[HSE06 on r²SCAN geometries] amorphous InGaZnO_x (In/Ga/Zn molar ratio 1/1/4), O atom (bonded to 1 Ga and 2 Zn; 3.29 Å from the defect) at an O vacancy holding one H (charge +1; as H on metal; the missing O was bonded to 4 Zn; nearest metals Zn at 1.9 Å, Zn at 2.1 Å, Zn at 2.4 Å, Zn at 2.8 Å and Zn at 2.9 Å) (remark: such values missed their lab check; a learned potential made the glass): ¹⁷O NMR quadrupolar coupling parameter C_Q = -3.90 MHz
[LAK on r²SCAN geometries] amorphous InGaZnO_x (In/Ga/Zn molar ratio 1/4/1), O atom (bonded to 2 Ga and 2 Zn; 2.46 Å from the defect) at an O vacancy holding one H (charge -1; as H on metal; the missing O was bonded to 3 Ga; nearest metals Ga at 1.8 Å, Ga at 2.0 Å, Ga at 2.3 Å, In at 2.8 Å and Ga at 2.9 Å) (remark: such values missed their lab check; a learned potential made the glass; metals trap two of the electrons, and in HSE06 such forms are almost never as stable as charge +1; includes a lasting rearrangement of the glass): ¹⁷O NMR quadrupolar coupling parameter C_Q = 3.04 MHz
[r2SCAN meta-GGA] amorphous In-Ga-Zn oxide (In:Ga:Zn = 4:2:3), O atom (bonded to 1 In, 1 Ga and 2 Zn; 2.94 Å from the defect) at an O vacancy holding one H (charge +1; as H on metal; the missing O was bonded to 1 In, 1 Ga and 1 Zn; nearest metals Ga at 1.8 Å, In at 2.1 Å, Zn at 2.4 Å, In at 3.2 Å and Zn at 3.3 Å) (remark: such values missed their lab check; a learned potential made the glass; the sign means little, as η is near 1): ¹⁷O NMR quadrupolar coupling parameter C_Q = 2.56 MHz, asymmetry ηQ of the quadrupole coupling tensor = 0.91
[HSE06 on r²SCAN geometries] In2O3 in the amorphous phase, O atom (bonded to 4 In at 2.11 to 2.40 Å), defect-free quenched configuration #4 (remark: such values missed their lab check; a learned potential made the glass): ¹⁷O NMR quadrupolar coupling parameter C_Q = -2.10 MHz
[LAK on r²SCAN geometries] InGaZnO4 in the amorphous phase, O atom (bonded to 2 In, 1 Ga and 1 Zn; 2.42 Å from the defect) at interstitial H (charge +1; as a hydroxyl; nearest metals Zn at 2.3 Å, In at 2.5 Å, Zn at 2.6 Å, Ga at 2.6 Å and Zn at 2.8 Å) (remark: such values missed their lab check; a learned potential made the glass): ¹⁷O NMR quadrupolar coupling parameter C_Q = -2.12 MHz
[LAK on r²SCAN geometries] In-Zn-O in the amorphous phase (In:Zn at. ratio 1:3), O atom (bonded to 4 Zn at 1.94 to 2.22 Å), defect-free quenched configuration #2 (remark: such values missed their lab check; a learned potential made the glass): ¹⁷O NMR quadrupolar coupling parameter C_Q = 2.85 MHz
[r2SCAN meta-GGA] In-Zn-O in the amorphous phase (In:Zn at. ratio 2:1), O atom (bonded to 4 In; 3.86 Å from the defect) at an O vacancy (charge 0; the missing O was bonded to 2 In and 2 Zn; nearest metals In at 1.7 Å, Zn at 2.2 Å, In at 2.4 Å, Zn at 2.6 Å and Zn at 3.3 Å) (remark: such values missed their lab check; a learned potential made the glass): ¹⁷O NMR quadrupolar coupling parameter C_Q = 3.54 MHz, asymmetry ηQ of the quadrupole coupling tensor = 0.17
[r²SCAN with semicore states] amorphous Ga-Zn oxide (Ga:Zn = 1:1), O atom (bonded to 4 Zn at 1.94 to 2.04 Å), defect-free, quenched sample 1 (remark: such values missed their lab check; a learned potential made the glass; the sign means little, as η is near 1): ¹⁷O NMR quadrupolar coupling parameter C_Q = 1.49 MHz
[HSE06 on r²SCAN geometries] amorphous InGaZnO_x (In/Ga/Zn molar ratio 2/1/1), O atom (bonded to 2 In, 1 Ga and 1 Zn at 1.88 to 2.31 Å), defect-free quenched configuration #6 (remark: such values missed their lab check; a learned potential made the glass): ¹⁷O NMR quadrupolar coupling parameter C_Q = 2.73 MHz
[r2SCAN meta-GGA] amorphous InGaZnO_x (In/Ga/Zn molar ratio 2/2/1), O atom (bonded to 2 Ga and 1 Zn; 3.75 Å from the defect) at interstitial H (charge -1; as H on metal; nearest metals Zn at 1.9 Å, In at 1.9 Å, In at 2.1 Å, In at 3.2 Å and In at 3.3 Å) (remark: such values missed their lab check; a learned potential made the glass; usually not the lowest form at this charge): ¹⁷O NMR quadrupolar coupling parameter C_Q = 6.08 MHz, asymmetry ηQ of the quadrupole coupling tensor = 0.61
[r²SCAN with semicore states] In-Ga-O in the amorphous phase (In:Ga at. ratio 3:1), O atom (bonded to 2 In and 1 Ga at 1.83 to 2.18 Å), defect-free quenched configuration #3 (remark: such values missed their lab check; a learned potential made the glass): ¹⁷O NMR quadrupolar coupling parameter C_Q = 6.22 MHz
[r²SCAN with semicore states] amorphous InGaZnO_x (In/Ga/Zn molar ratio 4/1/1), O atom (bonded to 3 In at 2.05 to 2.16 Å), defect-free quenched configuration #2 (remark: such values missed their lab check; a learned potential made the glass; the sign means little, as η is near 1): ¹⁷O NMR quadrupolar coupling parameter C_Q = -4.26 MHz
[HSE06 on r²SCAN geometries] amorphous In-Ga-Zn oxide (In:Ga:Zn = 10:1:1), O atom (bonded to 2 In and 2 Zn; 4.00 Å from the defect) at an O vacancy (charge 0; the missing O was bonded to 2 In and 1 Ga; nearest metals In at 1.7 Å, In at 1.8 Å, Ga at 2.2 Å, In at 3.6 Å and Zn at 3.8 Å) (remark: such values missed their lab check; a learned potential made the glass; it may ionize in a larger cell): ¹⁷O NMR quadrupolar coupling parameter C_Q = 2.59 MHz
[LAK on r²SCAN geometries] amorphous InGaZnO_x (In/Ga/Zn molar ratio 1/3/2), O atom (bonded to 3 Ga and 1 Zn; 3.50 Å from the defect) at interstitial H (charge -1; as H on metal; nearest metals In at 1.8 Å, Ga at 2.7 Å, Ga at 2.7 Å, Zn at 2.8 Å and Zn at 2.9 Å) (remark: such values missed their lab check; a learned potential made the glass; usually not the lowest form at this charge): ¹⁷O NMR quadrupolar coupling parameter C_Q = -2.36 MHz
[r2SCAN meta-GGA] In-Ga-O in the amorphous phase (In:Ga at. ratio 1:2), O atom (bonded to 1 In and 3 Ga at 1.87 to 2.53 Å), defect-free quenched configuration #1 (remark: such values missed their lab check; a learned potential made the glass): ¹⁷O NMR quadrupolar coupling parameter C_Q = 4.08 MHz, asymmetry ηQ of the quadrupole coupling tensor = 0.50
[r2SCAN meta-GGA] amorphous In-Ga-Zn oxide (In:Ga:Zn = 5:1:6), O atom (bonded to 2 In and 2 Zn at 1.95 to 2.27 Å), defect-free, quenched sample 1 (remark: such values missed their lab check; a learned potential made the glass): ¹⁷O NMR quadrupolar coupling parameter C_Q = 1.19 MHz, asymmetry ηQ of the quadrupole coupling tensor = 0.36
[HSE06 on r²SCAN geometries] Ga-Zn-O in the amorphous phase (Ga:Zn at. ratio 1:5), O atom (bonded to 4 Zn; 2.75 Å from the defect) at an O vacancy (charge +2; the missing O was bonded to 4 Zn; nearest metals Zn at 2.3 Å, Zn at 2.7 Å, Zn at 2.8 Å, Zn at 3.4 Å and Zn at 3.7 Å) (remark: such values missed their lab check; a learned potential made the glass): ¹⁷O NMR quadrupolar coupling parameter C_Q = 2.28 MHz
[r2SCAN meta-GGA] amorphous InGaZnO_x (In/Ga/Zn molar ratio 2/1/3), O atom (bonded to 2 In, 1 Ga and 1 Zn; to 1 In, 1 Ga and 1 Zn without the defect; 2.69 Å from the defect) at an O vacancy (charge +2; the missing O was bonded to 2 In, 1 Ga and 1 Zn; nearest metals In at 2.2 Å, Ga at 2.3 Å, In at 2.3 Å, Zn at 2.9 Å and Zn at 3.4 Å) (remark: such values missed their lab check; a learned potential made the glass; includes a lasting rearrangement of the glass): ¹⁷O NMR quadrupolar coupling parameter C_Q = 1.47 MHz, asymmetry ηQ of the quadrupole coupling tensor = 0.66
[r2SCAN meta-GGA] amorphous In-Ga-Zn oxide (In:Ga:Zn = 5:1:3), O atom (bonded to 2 In and 2 Ga; 3.30 Å from the defect) at interstitial H (charge -1; as a hydroxyl; nearest metals In at 2.4 Å, In at 2.6 Å, In at 2.6 Å, Ga at 2.7 Å and In at 3.0 Å) (remark: such values missed their lab check; a learned potential made the glass; the structure isn't a minimum in HSE06; it may ionize in a larger cell; metals trap two of the electrons, and in HSE06 such forms are almost never as stable as charge +1): ¹⁷O NMR quadrupolar coupling parameter C_Q = -2.24 MHz, asymmetry ηQ of the quadrupole coupling tensor = 0.55
[r2SCAN meta-GGA] amorphous In-Ga oxide (In:Ga = 1:1), O atom (bonded to 2 In and 1 Ga; 2.60 Å from the defect) at an O vacancy holding one H (charge +1; as H on metal; the missing O was bonded to 2 In and 2 Ga; nearest metals In at 2.2 Å, Ga at 2.4 Å, Ga at 2.4 Å, In at 2.8 Å and Ga at 3.4 Å) (remark: such values missed their lab check; a learned potential made the glass): ¹⁷O NMR quadrupolar coupling parameter C_Q = 5.68 MHz, asymmetry ηQ of the quadrupole coupling tensor = 0.08
[r2SCAN meta-GGA] amorphous InGaZnO_x (In/Ga/Zn molar ratio 1/3/6), O atom (bonded to 3 Zn; 2.89 Å from the defect) at an O vacancy (charge 0; the missing O was bonded to 1 Ga and 3 Zn; nearest metals Zn at 1.5 Å, Ga at 1.5 Å, Zn at 2.0 Å, Zn at 2.3 Å and Zn at 3.4 Å) (remark: such values missed their lab check; a learned potential made the glass): ¹⁷O NMR quadrupolar coupling parameter C_Q = 2.83 MHz, asymmetry ηQ of the quadrupole coupling tensor = 0.49
[r2SCAN meta-GGA] amorphous In-Ga-Zn oxide (In:Ga:Zn = 2:1:2), O atom (bonded to 2 In and 2 Zn; 3.20 Å from the defect) at interstitial H (charge +1; as a hydroxyl; nearest metals Zn at 2.5 Å, Zn at 2.5 Å, Zn at 2.5 Å, In at 2.6 Å and In at 2.7 Å) (remark: such values missed their lab check; a learned potential made the glass; the structure isn't a minimum in HSE06): ¹⁷O NMR quadrupolar coupling parameter C_Q = -1.48 MHz, asymmetry ηQ of the quadrupole coupling tensor = 0.64
[HSE06 on r²SCAN geometries] amorphous InGaZnO_x (In/Ga/Zn molar ratio 1/2/1), O atom (bonded to 2 In and 2 Ga; to 2 In and 1 Ga without the defect; 1.76 Å from the defect) at interstitial H (charge -1; as a hydroxyl; nearest metals In at 2.5 Å, In at 2.6 Å, In at 2.6 Å, Ga at 2.9 Å and In at 3.0 Å) (remark: such values missed their lab check; a learned potential made the glass; it may ionize in a larger cell; metals trap two of the electrons, and in HSE06 such forms are almost never as stable as charge +1; includes a lasting rearrangement of the glass; the sign means little, as η is near 1): ¹⁷O NMR quadrupolar coupling parameter C_Q = -2.11 MHz
[HSE06 on r²SCAN geometries] Ga2O3 in the amorphous phase, O atom (bonded to 3 Ga; 3.35 Å from the defect) at an O vacancy (charge 0; the missing O was bonded to 3 Ga; nearest metals Ga at 1.5 Å, Ga at 1.6 Å, Ga at 2.5 Å, Ga at 3.3 Å and Ga at 3.3 Å) (remark: such values missed their lab check; a learned potential made the glass): ¹⁷O NMR quadrupolar coupling parameter C_Q = 6.16 MHz